DFT results

With r²SCAN+rVV10//rev-vdW-DF2, we obtain for Mo(CH3)I3(a) → MoI3(a) + CH3(a) on the molybdenum (110) surface (remark: this method puts whole depositions too far uphill; a bond is so stretched that an adsorbate may be little more than its pieces) an energy of reaction with all species adsorbed separately of -0.54 eV. With RPBE//rev-vdW-DF2, we obtain for CH3C(O)CHC(CH2)O* → CH2C(O)CHC(CH2)O* + H* on Ru(0001) (remark: not checked against measurements) an energy of reaction with all species adsorbed separately of -0.47 eV. Calculations on the reaction [C2H3O2]* + Mo(cht)(CO)3 → [C2H3O2]Mo(cht)(CO)2* + CO (Mo(cht)(CO)3 = tricarbonyl(cycloheptatriene)molybdenum) at a full inhibitor layer of acetic acid (bound by AcOH + OH* → C2H3O2* + H2O; 3.4 per nm²) on a-SiO2 slab with 4.1 surface OH per nm² (1.45 nm² cell) with rev-vdW-DF2//r²SCAN+rVV10 (remark: not checked against measurements; one patch of a glass that a learned potential made; the slab has a lower form) yield a ΔE_rxn (separated reactants → adsorbed products) of 0.58 eV and an overall energy change of reaction from isolated reactants to isolated products of 0.83 eV. Calculations on the dissociation of SiH3OC(CF3)(CHC(CF3)(O))* into hfac* and SiH3* on the Rh(211) surface (hfac: hexafluoroacetylacetonate) with r²SCAN+rVV10//rev-vdW-DF2 (remark: not checked against measurements; a bond is so stretched that an adsorbate may be little more than its pieces; the slab's lower magnetic state isn't used) yield an energy of reaction with all species adsorbed separately of -1.95 eV.